First-principles data

| formula | system | functional | remark | result |
|---|---|---|---|---|
| otherwise H-terminated Si(001)-(2×1) | reaction Ga(C2H5)2* → GaH(C2H5)* + C2H4(g) (β-hydride elimination; the group's β H atom goes to the Ga atom that bore the alkyl) at the two atoms of one dimer (Si-Ga(C2H5)2 and Si-H), 2.36 nm² cell | HSE06-D3(BJ)//r2SCAN+rVV10 | its k-points omit Γ, so the gap may be too wide; the saddle covers only part of the step | calculated band gap of the thin slab at the transition state (surface states included) 2.40 eV |
| hydroxylated (101) face of α-cristobalite (SiO₂) bearing 4.9 Q³ silanols per nm² | etch step (*O)3Sn(OH) + HF(g) → (*O)3SnF + H2O(g) (HF replacing OH; Sn in place of the reacting Si atom), 1.63 nm² cell | HSE06-D3(BJ)//r2SCAN+rVV10 | - | calculated E_g of the thin slab before reaction, surface states included 6.24 eV; energy of the highest occupied state of the initial slab, referenced to vacuum -9.16 eV; lowest unoccupied level of the slab relative to the vacuum level before reaction -2.92 eV; calculated HOMO–LUMO gap of the thin slab after the step (including surface states, any gaseous product removed) 6.22 eV; highest occupied orbital energy ε_HOMO of the slab relative to E_vac (post-step, any volatile product removed) -9.18 eV; E_LUMO − E_vac of the slab (after the step, any gaseous product desorbed) -2.96 eV |
| H-covered Si₀.₅Ge₀.₅(100) surface (2×1, 1 H on each dimer atom) | etch step (*Ge)2(*GeH)SiH + F2(g) → (*Ge)(*GeH)SiHF + *GeF (F2 breaking the Si-Ge back bond), at the Si that starts bonded to H at 1.49, Ge at 2.38, Ge at 2.39 and Ge at 2.45 Å, whose 2.39 Å bond breaks, 1.22 nm² cell | HSE06-D3(BJ)//r2SCAN+rVV10 | its k-points omit Γ, so the gap may be too wide; one random arrangement of the alloy | calculated E_g of the thin slab before reaction, surface states included 2.07 eV; energy of the highest occupied state of the initial slab, referenced to vacuum -5.27 eV; lowest unoccupied level of the slab relative to the vacuum level before reaction -3.20 eV; calculated HOMO–LUMO gap of the thin slab after the step (including surface states, any gaseous product removed) 2.16 eV; highest occupied orbital energy ε_HOMO of the slab relative to E_vac (post-step, any volatile product removed) -5.62 eV; E_LUMO − E_vac of the slab (after the step, any gaseous product desorbed) -3.46 eV |
| amorphous Si₃N₄ surface terminated with 4.3 NH₂ and 4.3 NH per nm² | etch step (*N)3Si(NH2) + HCl(g) → (*N)3SiCl + NH3(g) (HCl replacing NH2), at the Si that starts bonded to N at 1.73, N at 1.73, N at 1.79 and N at 1.79 Å, whose 1.73 Å bond breaks, 1.16 nm² cell | HSE06-D3(BJ)//r2SCAN+rVV10 | its edge-sharing tetrahedra may be unusually reactive; one patch of a glass that a learned potential made; one site of one small amorphous model; the surface is metastable, as it has a lower form | calculated HOMO–LUMO gap of the thin slab after the step (including surface states, any gaseous product removed) 4.58 eV; highest occupied orbital energy ε_HOMO of the slab relative to E_vac (post-step, any volatile product removed) -5.63 eV; E_LUMO − E_vac of the slab (after the step, any gaseous product desorbed) -1.05 eV |